Simulation summary

Calculations on an O atom (of a hydroxyl; neighbours Ga at 1.87 Å (which has 4 O), Ga at 2.19 Å (5 O); H at 0.972 Å; 0.97 Å from the defect) at interstitial H (charge +1; as a hydroxyl; nearest metals Ga at 2.3 Å, Ga at 2.8 Å, Ga at 2.9 Å, Zn at 2.9 Å and Ga at 3.1 Å) in amorphous Ga-Zn oxide (Ga:Zn = 5:1) with LAK with a full core hole on r²SCAN geometries (remark: such values missed their lab check; a learned potential made the glass) yield an O K-edge XAS onset shift vs. the same atom in the defect-free structure of 1.31 eV and a defect-induced shift of the same atom's O K-edge absorption centroid of 0.73 eV. Calculations on the O atom (of those within 4 Å) whose 1s level changes most at an O vacancy (charge 0) in amorphous Ga-Zn oxide (Ga:Zn = 1:1) with r²SCAN with half a core hole (remark: such values missed their lab check; a learned potential made the glass; some sites include a lasting rearrangement of the glass) yield an average defect-induced shift in the absorption onset of the O K edge, same atom with and without the defect, for the 4 absorbing sites bonded to 3 Ga of -0.66 eV, an O K-edge onset shift relative to the same atom without the defect, averaged over the 6 sites bonded to 1 Ga and 2 Zn of -0.51 eV, an O K-edge onset shift relative to the same atom without the defect, averaged over the 5 sites bonded to 1 Ga and 3 Zn of 0.18 eV, a first-moment (centroid) shift ΔE of the O K-edge absorption versus the same atom in the defect-free host, mean for 32 sites of -0.04 eV, a ΔE_centroid (O K-edge XAS, same atom with defect minus without, min over 32 sites) of -0.62 eV and an O K-edge XAS center-of-mass shift relative to the same atom with no defect (top of the range over 32 sites) of 0.56 eV. Calculations on an O atom (neighbours Zn at 1.87 Å (which has 3 O), Zn at 1.94 Å (4 O), Zn at 2.03 Å (4 O), Zn at 2.14 Å (4 O); 2.28 Å from the defect) at an O vacancy (charge +2; the missing O was bonded to 1 In and 2 Zn; nearest metals Zn at 2.1 Å, Zn at 2.1 Å, In at 2.5 Å, In at 3.4 Å and Zn at 3.5 Å) in non-crystalline In-Zn oxide of metal composition In:Zn = 1:1 with LAK with a full core hole on r²SCAN geometries (remark: such values missed their lab check; a learned potential made the glass) yield an O K-edge XAS onset shift vs. the same atom in the defect-free structure of -0.26 eV and a defect-induced shift of the same atom's O K-edge absorption centroid of -0.14 eV. Calculations on an O atom (neighbours Ga at 1.85 Å (which has 4 O), Ga at 1.91 Å (5 O), Ga at 2.05 Å (5 O); 2.34 Å from the defect) at an O vacancy (charge +2; the missing O was bonded to 1 In and 2 Ga; nearest metals Ga at 2.1 Å, Ga at 2.3 Å, Ga at 2.5 Å, In at 2.9 Å and Ga at 2.9 Å) in amorphous multicomponent oxide with In, Ga and Zn cations in a mole ratio of 1:4:1 with r²SCAN with a full core hole (remark: such values missed their lab check; a learned potential made the glass) yield an O K-edge XAS onset shift vs. the same atom in the defect-free structure of -0.58 eV and a defect-induced shift of the same atom's O K-edge absorption centroid of -0.29 eV. With LAK with a full core hole on r²SCAN geometries, we obtain for an O atom (of a hydroxyl; neighbours Zn at 1.92 Å (which has 4 O), Zn at 1.95 Å (4 O); H at 0.991 Å; 0.99 Å from the defect) at interstitial H (charge +1; as a hydroxyl; nearest metals Zn at 2.5 Å, Zn at 2.5 Å, Zn at 2.6 Å, Zn at 2.8 Å and Zn at 2.9 Å) in non-crystalline Ga-Zn oxide of metal composition Ga:Zn = 1:5 (remark: such values missed their lab check; a learned potential made the glass; includes a lasting rearrangement of the glass) an O K-edge XAS onset shift vs. the same atom in the defect-free structure of 1.85 eV and a defect-induced shift of the same atom's O K-edge absorption centroid of 0.92 eV. With r²SCAN with a full core hole, we obtain for an O atom (of a hydroxyl; neighbours Zn at 2.01 Å (which has 4 O), Ga at 2.03 Å (5 O), Zn at 2.12 Å (4 O); H at 0.992 Å; 0.99 Å from the defect) at interstitial H (charge +1; as a hydroxyl; nearest metals Ga at 2.4 Å, Zn at 2.4 Å, Zn at 2.6 Å, In at 2.6 Å and In at 2.7 Å) in amorphous multicomponent oxide with In, Ga and Zn cations in a mole ratio of 3:2:1 (remark: such values missed their lab check; a learned potential made the glass) an O K-edge XAS onset shift vs. the same atom in the defect-free structure of 1.84 eV and a defect-induced shift of the same atom's O K-edge absorption centroid of 1.22 eV. With r²SCAN with a full core hole, we obtain for an O atom (of a hydroxyl; neighbours In at 2.12 Å (which has 5 O), In at 2.19 Å (6 O); H at 0.988 Å; 0.99 Å from the defect) at interstitial H (charge +1; as a hydroxyl; nearest metals In at 2.5 Å, In at 2.6 Å, In at 2.7 Å, In at 2.8 Å and In at 3.0 Å) in amorphous In₂O₃ (remark: such values missed their lab check; a learned potential made the glass) an O K-edge XAS onset shift vs. the same atom in the defect-free structure of 2.45 eV and a defect-induced shift of the same atom's O K-edge absorption centroid of 1.03 eV. Calculations on an O atom (of a hydroxyl; neighbours Zn at 2.04 Å (which has 4 O), In at 2.16 Å (6 O), Zn at 2.20 Å (5 O); H at 0.974 Å; 0.97 Å from the defect) at interstitial H (charge +1; as a hydroxyl; nearest metals Zn at 2.4 Å, Zn at 2.5 Å, Zn at 2.5 Å, In at 2.6 Å and Zn at 2.6 Å) in non-crystalline In-Zn oxide of metal composition In:Zn = 1:2 with r²SCAN with half a core hole (remark: such values missed their lab check; a learned potential made the glass) yield an O K-edge XAS onset shift vs. the same atom in the defect-free structure of 2.43 eV and a defect-induced shift of the same atom's O K-edge absorption centroid of 1.45 eV.